Simulation summary

Crystal & Space group & System & Functional & Remark & Result \\
\hline
gamma-MgH2 & Pbcn & -1.6% uniaxial strain along [010] & PBEsol & doubtful & electron effective mass m* 0.52 m_e \\
W4Ge3Si5 & Cm & - & r2SCAN & - & electronic DOS in a window of about ±0.4 eV centered on the Fermi energy 0.132 states/eV per atom \\
TiCo4Cu & F-43m & - & r2SCAN-L & doubtful & magnetization M 0.78 μ_B/atom \\
ScBi3V2O9 & C2/m & - & MACE-MPA-0 (machine-learned potential) & without LO-TO splitting & highest phonon wavenumber at q = 0 (without LO–TO splitting) 638 1/cm \\
PdWS2Se2 & C2/m & - & LDA & - & electronic DOS in a window of about ±0.2 eV centered on the Fermi energy 0.537 states/eV per atom \\
RbHgBr3 & Pm-3m & - & PBEsol & - & theoretical band gap 0.00 eV \\
LiSeO4 & P-1 & - & HSE06 & - & theoretical direct band gap 5.133 eV \\
Zr2PdCu & P4/mmm & - & BEEF-vdW & - & theoretical band gap 0.00 eV \\